[DFT-PBEsol] LaPtPd2Ga2 (space group No. 65), (010)-plane biaxial strain: -3.6%: density of electronic states g(E) within roughly 0.2 eV on either side of the Fermi level = 0.533 states/eV per atom, strain energy per atom = 42.50 meV/atom, average in-plane normal stress (+ tensile, − compressive) = -11.00 GPa
[DFT-HSE06] RhSnTe (space group P21/c), +3% biaxial strain in the (010) plane: volume = 23.1 Å³/atom
[rev-vdW-DF2] NiPt3O8 (space group P-3m1), +2.25% biaxial strain in the (0001) plane, other dimensions held: hole conductivity effective mass (directional harmonic mean) = 2.855 m_0, strain energy per atom = 13.98 meV/atom, average in-plane normal stress (+ tensile, − compressive) = 8.902 GPa
[DFT-HSE06] BaAg2TiSSe3 (space group No. 8): theoretical energy band gap = 1.20 eV